Computed values

CsCu4S3 (P4/mmm, tetragonal) | r²SCAN | D_calc 5.31 g/cm³ | energy relative to the most stable decomposition products 14 meV/atom | atomization energy per atom 3.67 eV/atom | Fermi-level density of states 0.49 per eV per atom